Computed values

Compound & Space group & Functional & Atomic volume [A^3/atom] \\
\hline
Nb$_2$PdPtGe$_2$ & Pmc2$_1$, No. 26 & MACE-MPA-0 (machine-learned potential) & 15.9 \\
Ti5Mg4 & I4/mmm & PBEsol & 18.5 \\